DFT results

Formula & Space group & Case & Functional & Remark & Frequency of the lowest Γ-point optical mode (negative values denote imaginary frequencies) [cm^-1] \\
\hline
beta-MoSi$_{2}$ & - & uniaxially strained by +2.4% along [1-100] & LDA & - & 197.9 \\
w-BN & - & (0001) plane strained biaxially by +0.75% & non-SCC DFTB (tight binding) & - & 459.8 \\
MoSiC$_{2}$ & P3m1, #156 & (10-10) plane strained biaxially by +2% & PET-MAD-S 1.6 (machine-learned potential) & - & 164.4 \\
AuAg$_{8}$In$_{2}$Sb & Amm2, #38 & - & MACE-MPA-0 (machine-learned potential) & - & 34.85 \\
Ag$_{2}$TaSbO$_{6}$ & R-3, #148 & - & PBE & - & 71.41 \\
ordered W$_{0.5}$Mo$_{0.5}$Se$_{2}$ & - & nanosheet, +2% in-plane biaxial strain & PBEsol & - & 97.91 \\
In4NP2As & R3m & - & GFN1-xTB (tight binding) & - & 19.71 \\
AlBSb$_{2}$ & - & nanosheet & PBEsol & - & -110.1 \\
FeSe & - & sheet, +1% biaxial strain in its plane & LDA & doubtful & 150.8 \\
ZrSnSe4 & - & sheet, +1.2% biaxial strain in its plane & PET-OMat-S (machine-learned potential) & - & 16.54 \\
TaHfCN & P3m1 & - & PET-OMat-S (machine-learned potential) & - & 97.60 \\
CaMg$_{2}$Bi$_{2}$ & P-3m1, #164 & uniaxially strained by -3% along [11-20] & PBEsol & - & 56.31 \\